First-principles data

crystal & case & theory & remark & result \\
\hline
gaseous Mg(SiH3)Cl & - & PBE0-D3(BJ) & - & Mg-Si internuclear separation (center-ligand) 2.554 Å; Mg-Cl internuclear separation (center-ligand) 2.190 Å; IAO charge on the central Mg 1.35 e; QTAIM atomic charge q(Mg) at the central atom 1.52 e \\
O at the coincidence boundary between Rh (111) and TiN (001) & one solute atom per 1.00 nm², matched at 16:11 surface cells, rotated by 4.3°, TiN strained by 2.4% and -0.8% & r²SCAN & this method missed its lab check; an idealized interface, with no sites tried inside the TiN; the host has moments that may be an artifact & solute-induced change in the work of separation per solute atom in the Rice-Wang model, solute on the Rh side after fracture (negative = embrittling) -1.20 eV; segregation-induced change in ideal work of fracture per unit area, solute ending up on the Rh fracture surface -0.19 J/m^2 \\